First-principles data

r2SCAN+rVV10 gives a short-circuited CoSi2(111)/AlN(0001)/CoSi2(111) capacitor with a wurtzite film and Si-terminated electrodes (8 cation planes thick, fluorite-type CoSi2 strained to fit the film, abrupt single-domain model, at the interface that the polarization points away from) (remark: not checked against measurements; an electrode reconstructed) a number of contacts per unit area between film N and electrode Si atoms of 9.0 per nm², a minimum N(film)–Si(electrode) interatomic distance d_min of 1.76 Å and an average N(film)–Si(electrode) contact distance of 1.79 Å.